Computed values

Calculations on a neutral N-on-C antisite defect in C3NY8 (R-3m) (vs. pure elements, 24 atoms/cell) with MACE-MPA-0 (machine-learned potential) yield a formation enthalpy of -2.36 eV.

Calculations on the neutral As self-interstitial in As5Ga4In2Sb (C2) (vs. pure elements, 24 atoms/cell) with DFT-PBEsol (remark: doubtful: it relaxed to a cell whose proportions differ from the given one's by over 8%) yield a formation enthalpy of 2.37 eV.

With DFT (LDA), we obtain for a neutral vacancy on the Ca sublattice in Li2BaCaP2 (lithium barium calcium phosphide) (P-3m1) (vs. pure elements, 54 atoms/cell) (remark: doubtful: it includes the strain energy of another functional's geometry) a formation enthalpy of 3.31 eV.

Calculations on a neutral Ir-on-Fe antisite defect (site 2 of 3) in VFe6Ir intermetallic (P4/mmm) (vs. pure elements, 32 atoms/cell) with DFT-PBEsol (remark: doubtful) yield a formation enthalpy of 0.00 eV.

Calculations on a neutral Te-on-W antisite defect (site 1 of 4) in S9TaTeW4 (R3m) (vs. pure elements, 45 atoms/cell) with rVV10 yield a formation enthalpy of 5.36 eV.

Calculations on a neutral vacancy on the I sublattice (5-fold site) in alpha-CdCs2I4 (P21/m) (vs. pure elements, 28 atoms/cell) with DFT-PBEsol yield a formation enthalpy of 2.76 eV.

With HSE06+D3(BJ), we obtain for a neutral vacancy on the Se sublattice (site 3 of 4) in MoS2Se2V (Pm) (vs. pure elements, 24 atoms/cell) (remark: doubtful: it includes the strain energy of another functional's geometry) a formation enthalpy of 2.61 eV.

With DFT-r2SCAN, we obtain for a neutral vacancy on the Sn sublattice (next to 3 Rh) in Mg4IrRhSn2 intermetallic (P-6m2) (vs. pure elements, 32 atoms/cell) a formation enthalpy of 2.95 eV.

Calculations on a neutral Li interstitial in RbMgBiCl6 (P312) (27-atom cell, from the pure elements) with DFT-r2SCAN yield a formation enthalpy of -0.87 eV.

With DFT-PBEsol, we obtain for a neutral vacancy on the Co sublattice in Co2AuSe4 (cobalt gold selenide) (I41/amd) (vs. pure elements, 28 atoms/cell) a formation enthalpy of 2.11 eV.

With optB86b-vdW, we obtain for a neutral Sb vacancy (next to 1 Al and 3 In) in In3AlSb4 (C2) (48-atom cell, from the pure elements) (remark: doubtful: it includes the strain energy of another functional's geometry) a formation enthalpy of 2.03 eV.

With DFT-HSE06, we obtain for a neutral Mo-on-Cr antisite defect in Mo2CrMn3 intermetallic (R-3m) (vs. pure elements, 24 atoms/cell) (remark: doubtful: it includes the strain energy of another functional's geometry) a formation enthalpy of -0.67 eV.

With r2SCAN+SOC, we obtain for a neutral Ir interstitial in La2Ir3AgGa4 (P-4m2) (30-atom cell, from the pure elements) (remark: doubtful: it includes the strain energy of another functional's geometry) a formation enthalpy of 0.79 eV.

Calculations on a neutral vacancy on the Se sublattice (site 1 of 4) in S2Sb6Se4Te3 (P1) (vs. pure elements, 30 atoms/cell) with PBEsol+D3(BJ) (remark: doubtful: it includes the strain energy of another functional's geometry) yield a formation enthalpy of 2.25 eV.

With GAM, we obtain for neutral B in an interstitial position in Ti11Sb5 (titanium antimonide) (C2) (Sb-rich environment, 32 atoms per supercell) (remark: doubtful: it includes the strain energy of another functional's geometry) a formation enthalpy of 1.87 eV.

Calculations on the neutral Sb self-interstitial in AsIn3Sb2 (Cm) (vs. pure elements, 24 atoms/cell) with DFT-r2SCAN (remark: doubtful: it includes the strain energy of another functional's geometry) yield a formation enthalpy of 2.14 eV.